Computed values

According to r²SCAN, NaGeSb (P6$_3$mc, hexagonal) ((0001) in-plane biaxial strain of +2%, no out-of-plane cell relaxation) has a lowest optical-branch frequency at the BZ center (negative for an imaginary mode) of 31.06 cm-1.